Simulation summary

## La2OS2 (space group P21/c)
DFT-r2SCAN results
max. polar LO freq.: 438 cm-1

## monoclinic SnBaTe2 (space group P2_1/c, #14)
r2SCAN and r2SCAN+rVV10 results
max. polar LO freq.: 158 cm-1

## tetragonal TaMnBa2O6 (space group I4/mmm, #139)
r2SCAN+U and HSE06 results
max. polar LO freq.: 736 cm-1

## G-La2Si2O7
DFT-r2SCAN results
max. polar LO freq.: 1123 cm-1

## orthorhombic ScYBa2O5 (space group Cmc2_1, #36)
DFT-r2SCAN results
max. polar LO freq.: 639 cm-1

## CsVBr3 (space group P63/mmc)
r2SCAN+U+rVV10 and HSE06 results
max. polar LO freq.: 256 cm-1

## Ca3SeS2 (space group P-3m1)
DFT-r2SCAN results
max. polar LO freq.: 333 cm-1

## BaV(PO4)2 (space group C2/m)
r2SCAN+U and HSE06 results
max. polar LO freq.: 1176 cm-1

## monoclinic Mn3As2O8 (space group P2_1/c, #14)
r2SCAN+U and HSE06 results
max. polar LO freq.: 884 cm-1

## orthorhombic Nb2Ca2O7 (space group Cmc2_1, #36)
DFT-r2SCAN results
max. polar LO freq.: 900 cm-1

## monoclinic Ca2FeAl2Si3O13H (space group P2_1/m, #11)
r2SCAN+U and HSE06 results
max. polar LO freq.: 3547 cm-1

## orthorhombic NiAg2F4 (space group Pbam, #55)
r2SCAN+U and HSE06 results
max. polar LO freq.: 464 cm-1